B6P2AsSb3 in No. 156 (-1.6% (10-10) biaxial strain) was studied in DFT-LDA, where its strain energy per atom equals 8.048 meV per atom and its average of the two in-plane principal stresses (tension taken as positive) equals -5.617 GPa.
Within r2SCAN meta-GGA, Ba2InPO6 in No. 225 (+1.5% (001) biaxial strain) is found to have a strain energy per atom of 4.645 meV per atom and an average of the two in-plane principal stresses (tension taken as positive) of 3.892 GPa.
YBi3O4Se2 in No. 38 ((001) plane strained biaxially by +1%, remaining dimensions unchanged) was studied in DFT (PBEsol), where its strain energy per atom equals 2.660 meV per atom and its average of the two in-plane principal stresses (tension taken as positive) equals 2.326 GPa.
ordered GaP0.5As0.25Sb0.25 in No. 156 (+2% [1-100] uniaxial strain, lateral dimensions fixed) was studied in SG4, where its strain energy per atom equals 2.870 meV per atom and its uniaxial stress (tension positive) equals 2.335 GPa.